First-principles data

Within ωB97M-V/SMD//B3LYP-D4 with 12 explicit outer waters, the reaction [Hf(OH)4(H2O)2] + C4H7NO4 ⇌ [Hf(C4H6NO4)(OH)3(H2O)2] + H2O in aqueous solution (ligand, in any protonation state: L-aspartate) (remark: not checked against measurements, and ωB97M-V/SMD's mean absolute error on binding constants is 2.5 log units) is found to have a log10 equilibrium constant (25 °C) of 8.2 and a standard reaction Gibbs energy at 25 °C of -46.8 kJ mol⁻¹.

Within HSE06 on r2SCAN geometries, a Zn atom (bonded to 4 O and 1 H; to 4 O without the defect; 1.87 Å from the defect) at an O vacancy holding two H (charge 0; as two H on metals; the missing O was bonded to 2 In and 2 Zn; nearest metals In at 2.2 Å, In at 2.2 Å, Zn at 2.4 Å, Zn at 3.1 Å and Zn at 3.1 Å) in amorphous In-Ga-Zn oxide (In:Ga:Zn = 2:1:3) (remark: such values missed their lab check; a learned potential made the glass; the sign means little, as η is near 1) is found to have a C_Q(⁶⁷Zn) of 16.2 MHz.

decomposition of adsorbed SiF2CH3 to adsorbed CH3 and adsorbed SiF2 on the Pt(111) surface was studied in harmonic transition-state theory on RPBE//rev-vdW-DF2, where its log10 k_fwd (s⁻¹) at 200 °C equals 5.1, its log10 k_fwd (s⁻¹) at 300 °C equals 6.4, its log10 k_fwd (s⁻¹) at 400 °C equals 7.3 and its log10 of the reverse rate coefficient in s⁻¹ per surface site at 300 °C, for unit coverages of the reacting species equals 4.0.

Within r2SCAN+rVV10, a shorted metal-ferroelectric-metal structure of Pca2_1 HfO2(001) with Mo(110) as top and bottom electrodes (8 cation planes thick, bcc Mo strained to fit the film, abrupt single-domain model, polarization counted from cubic fluorite, with 1/2 N added for each outermost cation at its top interface, polarized toward the top interface, at the interface that the polarization points toward) (remark: not checked against measurements) is found to have a Hf(film)–Mo(electrode) contacts per unit interface area of 28.0 per nm², a minimum distance between Hf in the film and Mo in the electrode of 2.82 Å and an average Hf(film)–Mo(electrode) contact distance of 3.30 Å.

The etch step (*Si)2SiBr2 + Br(g) → (*Si)SiBr3 + *Si• (Br• breaking the Si-Si back bond; once the site has reacted with 1 HBr) on Si(100)-(2×1) slab fully H-capped at the dimers, one H per dimer atom (cell area 1.18 nm²) was studied in r2SCAN+rVV10 (remark: this method missed its lab check on barriers; a barrierless path may exist; a structure isn't fully relaxed; its electronic state is in doubt; semilocal DFT tends to lower or remove radicals' barriers; the path was followed in a higher electronic state), where its Ea from the initial state of the path equals 0.04 eV, its Ea,rev equals 0.30 eV and its effective activation energy Ea,eff (largest uphill climb from any state to a later one) equals 0.04 eV.

Within r2SCAN on HSE06 geometries, Hg at the Si position in beta-trisilicon tetranitride [P6_3/m, #176] (charge -3, spin 1/2, about Cs symmetry, nucleus: N with 2 Si at 1.64 Å and 1 Hg at 2.42 Å, 2.42 Å from the atom with the most spin, mean of 2 alike) (remark: this charge is never the stable one) is found to have a CQ(¹⁴N) of -1.61 MHz and a Voronoi spin population of the atom of 0.037 electrons.

Within rev-vdW-DF2, AlH(Me-amd)* → AlH* + Me-amd* on RuAl(110) (Al/Ru termination) (Me-amd: N,N'-dimethylacetamidinate) (remark: this method puts whole depositions too far uphill) is found to have an energy of reaction with all species adsorbed separately of 0.62 eV.

an Rh atom dissolved interstitially in amorphous TiSi2O6 (net charge -1, mean of per-cell minimum-energy sites) was studied in r2SCAN (remark: a learned potential made the glass), where its Bader partial charge of rhodium equals -0.04 e and its net spin magnetization equals 0.0 Bohr magnetons.

Within ωB97M-V//ωB97X-D3(BJ), gaseous MnCp(CO)2(NCMe) (name: (acetonitrile)dicarbonyl(cyclopentadienyl)manganese) (remark: not checked against measurements; the double hybrid and the other functionals disagree) is found to have an AIE of 5.94 eV.

Within PBEsol on r2SCAN geometries, vacancy-assisted Cr migration in Ru2Al3 [I4/mmm, #139] (on the Al sublattice, in a pair with one Al vacancy) (remark: not checked against measurements; an upper bound; activation energies built on it missed their lab check) is found to have a migration energy in the (001) plane of 0.94 eV, an upper bound on the migration barrier for three-dimensional diffusion of 3.86 eV and a highest transition-state energy among the impurity hops, referenced to the ground-state impurity–vacancy complex of 0.94 eV.

NH2NH adsorbed on Ru(0001) precovered with 3.1 Me-amd per nm² (1.59 nm² cell, Me-amd: N,N'-dimethylacetamidinate) was studied in optB88-vdW//rev-vdW-DF2 (remark: the same calculation in rev-vdW-DF2 missed its lab check on clean surfaces; the clean surface's cell may differ in width), where its change in E_ads with respect to the pristine surface (positive = less strongly bound) equals 0.85 eV.

Interstitial Co in CaF2 [Fm-3m] (in the growth that favours it most, with chemical potentials relative to the elements of 0 eV for Co) was studied in r2SCAN with HSE06 band edges (remark: a lower state may be missing; an unsure finite-size correction; not checked against measurements), where its defect formation energy ΔHD,q (q = +3, EF = EV) equals -7.19 eV, its defect formation energy ΔHD,q (q = +2, EF = EV) equals -6.59 eV, its defect formation energy ΔHD,q (q = -3, EF = EV) equals 32.77 eV and its formation energy (EF = Eg/2) equals 2.86 eV.